Calculated properties

Sn$_{4}$Al$_{2}$O$_{11}$ (No. 2) | SCAN+rVV10 | conduction-band effective mass 0.30 m₀
Al$_{3}$Ru$_{3}$W$_{2}$ (No. 187), in the W$_{2}$Ru$_{3}$Ir$_{3}$ lattice | PBEsol | electronic density of states near the Fermi level (within about 0.2 eV) 0.659 states/eV per atom
Ga$_{2}$CdHf (No. 123) | PET-OMat-S (machine-learned potential) | lowest optical-branch frequency at the BZ center (negative for an imaginary mode) 91.71 1/cm
Y$_{2}$In$_{3}$SbTe$_{6}$ (No. 8) | HSE06 | formation enthalpy -0.81 eV atom⁻¹
Ti5Cr (Cmmm) | HSE12s | atomic volume 16.2 Å³/atom
Ag5Sn (R32) | r2SCAN (remark: without LO-TO splitting) | top zone-centre optical mode 156 1/cm
TaNb2N3 (P63mc) | r2SCAN | calculated electronic band gap 0.00 eV
AgCaSrP (No. 216) | r²SCAN0 | calculated electronic band gap 0.86 eV
PbCs$_{2}$H$_{4}$ (No. 139) | PBEsol | atomic volume 23.0 Å³/atom
LuYSi$_{2}$O$_{7}$ (No. 5) | HSE06+BSE (remark: doubtful) | electron–hole binding energy of the lowest direct excitonic state 1.203 eV | n(589 nm) with excitonic effects 1.843
half-Heusler PbPtZr | r2SCAN | formation enthalpy -0.90 eV atom⁻¹
TaLi$_{7}$O$_{6}$ (No. 146), (11$\bar{2}$0)-plane biaxial strain: -1.5% | r2SCAN | atomic volume 9.0 Å³/atom
Zn$_{6}$ScY (No. 123) | MACE-MPA-0 (machine-learned potential) | modulus of rigidity (Hill average) 33.43 GPa | Hill-averaged Young's modulus 86.75 GPa | elastic constant C$_{11}$ 124.3 GPa | elastic constant C$_{12}$ 37.37 GPa | elastic constant C$_{13}$ 54.24 GPa | elastic constant C$_{33}$ 102.7 GPa
NbLaSe$_{4}$ (No. 88) | MACE-MPA-0 (machine-learned potential) (remark: without LO-TO splitting) | top zone-centre optical mode 241 1/cm
Hg$_{2}$MgSe$_{3}$ (No. 8) | r2SCAN | calculated electronic band gap 0.49 eV
HfSi2GeO8 (Cmm2), at 4.5 GPa | HSE06+BSE | n(589 nm) with excitonic effects 1.997
matlockite-type BaFCl, shear strain of +1.2% between the [001] and [110] directions | HSE06 | calculated minimum vertical band gap 6.822 eV | strain energy E$_{s}$ 0.208 meV/atom | shearing stress (τ) 0.235 GPa
Zn$_{5}$MgS$_{3}$Se$_{3}$ (No. 156) | HSE06 | calculated minimum vertical band gap 2.620 eV
Al$_{2}$ZnW (No. 119) | PBEsol | atomic volume 14.4 Å³/atom
In$_{2}$CaAs$_{2}$ (No. 166) | r2SCAN | formation enthalpy -0.78 eV atom⁻¹
Al$_{5}$C$_{3}$N (No. 186), (0001)-plane biaxial strain: -2% | PBEsol | strain energy E$_{s}$ 12.89 meV/atom | mean biaxial stress (tension positive) -9.492 GPa
chalcopyrite zinc tin arsenide, -2.4% [001] uniaxial strain | GW (G0W0@HSE06) | calculated electronic band gap 0.72 eV; vs lab value: unstrained ZnSnAs2 (I-42d): band gap 0.7 eV
Cu$_{2}$MgGeTe$_{3}$Se (No. 8), in the MgCu$_{2}$SiTe$_{3}$Se lattice | HSE06 | calculated electronic band gap 1.04 eV
Cs2PdSe2 (Immm) | WC | formation enthalpy -0.91 eV atom⁻¹
Li3MgLa2Pd4 (C222) | r2SCAN | mean separation ⟨d⟩ between lithium and its 8 closest neighbors 2.752 angstrom
GaTa$_{2}$ (No. 194) | HSEsol+SOC | calculated electronic band gap 0.00 eV
Cs2N3I (P4/mbm) | SevenNet-l3i5 (machine-learned potential) | formation enthalpy -0.70 eV atom⁻¹
RbKO (F-43m) | PBEsol | conduction-band effective mass 0.36 m₀
Mo$_{3}$WS$_{6}$Te$_{2}$ (No. 156) | M05 | calculated minimum vertical band gap 2.416 eV
PCl2Br (P1) | HISS | calculated electronic band gap 3.67 eV
W2Nb2Si7Ge (I4mm) | r²SCAN+SOC | electronic density of states near the Fermi level (within about 0.4 eV) 0.228 states/eV per atom
CaIrRuGe2 (I-4m2) | vdW-DF3-opt1 | calculated electronic band gap 0.00 eV